the reaction Ru(dmbd)(CO)3(g) + 10 N2O(g) → Ru(s) + 4 CO2(g) + 5 CO(g) + 5 H2(g) + 10 N2(g), dmbd: 2,3-dimethylbutadiene
functional: r²SCAN+rVV10//rev-vdW-DF2
remark: this method missed its lab check, putting depositions too far uphill
electronic reaction energy: -16.97 eV
reaction free energy with each gas at 1 bar (200 °C): -27.31 eV
reaction free energy with each gas at 1 bar (300 °C): -29.12 eV
reaction free energy with each gas at 1 bar (400 °C): -30.96 eV

isolated neutral Cl–Cr atom pair, energetically lowest electronic state obtained
functional: scalar-relativistic r²SCAN
energy of the next electron configuration found above the lowest (1 Å apart): 0.41 eV
energy of the next electron configuration found above the lowest (1.1 Å apart): 0.81 eV
energy of the next electron configuration found above the lowest (1.2 Å apart): 0.18 eV
energy of the next electron configuration found above the lowest (1.3 Å apart): 0.23 eV
energy of the next electron configuration found above the lowest (1.4 Å apart): 0.48 eV
energy of the next electron configuration found above the lowest (1.5 Å apart): 0.78 eV